Computed values

We ran HISS on the (110) facet of FeMn$_{4}$Ta$_{5}$ in P4/mmm, tetragonal (d$_{slab}$ = 8.6 Å) (remark: doubtful: it includes the strain energy of another functional's geometry) and found that its surface energy is 2.32 J/m².